crystal, symmetry, system, method, remark, result
CoPd3, P4/mmm, "(110) surface, 5.7 Å film", HSE12s, doubtful: it includes the strain energy of another functional's geometry, E_surf 1.45 J/m2
LiZn2GaO4, I-42m, "neutral lithium vacancy, 32-atom cell, from the pure elements", HSE, doubtful: it includes the strain energy of another functional's geometry, formation energy E_f 5.81 eV
ordered Ba0.5Sr0.5Se0.25Te0.75, Cmmm, -, AM05, doubtful, electron band mass 0.32 mₑ
BaNb5O8, P4/m, -, v2-sregTM, -, D(E) averaged from about 0.4 eV below to about 0.4 eV above EF 0.185 states/eV per atom
Hf5Si3, P-31m, "La substituting for Hf (15-fold site), 1 in 30", HSE, -, D(E) averaged from about 0.4 eV below to about 0.4 eV above EF 0.367 states/eV per atom
Pt4Cu3Al3 (11-20), P3m1, 6.2 Å film, GGA-PBEsol, -, E_surf 1.55 J/m2
Ta3TiC2Sn2 (11-20), P3m1, 6.4 Å film, r²SCAN, -, calculated band gap 0.00 eV
PtPd3Te8, C2/m, "neutral Pt-on-Pd antisite (site 1 of 2), 36-atom cell, from the pure elements", r²SCAN, -, formation energy E_f -0.26 eV
Sc4Pd2AgIn, R-3m, "neutral antisite scandium on the indium sublattice, 32-atom cell, from the pure elements", r²SCAN, -, formation energy E_f 1.75 eV
SrCuAs (11-20), P6_3/mmc, 8.4 Å film, HSE, -, calculated smallest valence-to-conduction band gap at the same k-point 1.143 eV
Cu2SiSe2S, Cmc2_1, -, HSE, -, average distance from Se to its 4 nearest neighbors 2.389 Å
Y6RuI10, P-1, -, GGA-PBEsol, -, calculated max. energy gap near EF 1.329 eV; calculated electronic gap between occupied and empty levels 0.087 eV